At the PBE level, monoclinic ordered Ge0.2Si0.8C (#8) (+4.5% biaxial strain in (100), no Poisson relaxation) shows a D(E) averaged from about 0.2 eV below to about 0.2 eV above EF of 0.089 states/eV per atom.

According to revPBE, hexagonal NbSi2 has a D(E) averaged from about 0.2 eV below to about 0.2 eV above EF of 0.388 states/eV per atom.

At the PBEsol level, Hf2Mo2CN3 (P-6m2) shows a D(E) averaged from about 0.2 eV below to about 0.2 eV above EF of 0.490 states/eV per atom.

According to PBEsol, hexagonal Ta4ZrN5 (#187) has a D(E) averaged from about 0.2 eV below to about 0.2 eV above EF of 0.220 states/eV per atom.